DFT results

With BSE on r²SCAN, we obtain for 2H-silver cobalt oxide a linear dichroism at the O 1s absorption edge of 0.765 Mb and a Bethe-Salpeter exciton binding energy E$_b$ of the first O 1s absorption peak of -0.1 eV.